Simulation summary

We ran r2SCAN+rVV10 on a surface F atom (bonded to Al, and to Hf of the adsorbate; 0.2 Å below the adsorbate-free surface's top heavy atom) beside intact adsorbed HfCl4 on non-crystalline Al2O3 carrying 7.2 fluorine atoms per nm² of surface (coverage 0.90 × 10¹⁴ cm⁻²) (remark: one small patch, and a learned potential made the glass; the surface is metastable, as it has a lower form; at best metastable, as a reacted form is lower) and found that its bond distance R(F–Al) is 1.70 Å and its substrate–adsorbate bond distance d(F–Hf) is 2.20 Å.

When an F atom (bonded to Al of the surface; accepting an H bond from F, accepting 2 H bonds from N) of reacted F2 (split into HF (with H from the slab, with no bond to the surface) and F (on Al)) on NH2-terminated AlN(0001) with NH3 replacing NH2 on one in four of the top Al atoms (coverage 1.00 × 10¹⁴ cm⁻²) is calculated with r2SCAN+rVV10 (remark: the slab has an unscreened polarization field; other products may be lower), the bond length between adsorbate F and surface Al is 1.73 Å, the length of the shortest hydrogen bond accepted from N (H to acceptor) is 1.96 Å, the H···A hydrogen-bond length (accepted from F) is 1.54 Å and the height above the topmost non-hydrogen atom of the adsorbate-free surface is -0.2 Å.

When an F atom (bonded to Al and Ru of the surface) of reacted MoF6 (split into F5Mo (on Al and Ru) and F (on Al and Ru)) on RuAl(110) (clean surface) (coverage 1.00 × 10¹⁴ cm⁻²) is calculated with r2SCAN+rVV10 (remark: other products may be lower), the bond length between adsorbate F and surface Al is 1.76 Å, the bond length between adsorbate F and surface Ru is 2.41 Å and the height above the topmost non-hydrogen atom of the adsorbate-free surface is 1.4 Å.